First-principles data

| Formula | Method | Remark | Dissociation energy at 0 K [eV] |
|---|---|---|---|
| gas-phase dissociation W(CO)5(NMe3)⁺ → W(CO)4(NMe3) + CO⁺ | ωB97M-V//ωB97X-D3(BJ) | not checked against measurements; far from the other functionals | 8.82 |